Calculated properties

With r2SCAN, we obtain for Rh2AuZn3 (Cmmm, orthorhombic) (remark: without LO-TO splitting) a highest zone-center phonon frequency of 223 cm-1. With r2SCAN, we obtain for FeSi2 (P4/mmm) (-2.4% biaxial strain in the (001) plane, other dimensions held) (remark: without LO-TO splitting) a highest zone-center phonon frequency of 581 cm-1.